rMS-RPBEl predicts that Li3PSe4 (No. 31) (-2.4% (010) biaxial strain) has a computed band gap of 2.41 eV. vdW-DF-cx gives SnTe3 (No. 129) (P21/m symmetry prior to optimization) an energy of formation of -0.13 eV per atom. PET-OMat-S (machine-learned potential) gives Sc4Pd3In (No. 166) a volume of 19.3 Å³ per atom. DFT-r2SCAN predicts that Sr3MoO6 (No. 12) ([010] axis strained uniaxially by -0.75%) has an energy relative to the unstrained cell of 0.388 meV/atom and a uniaxial stress, positive in tension of -0.950 GPa.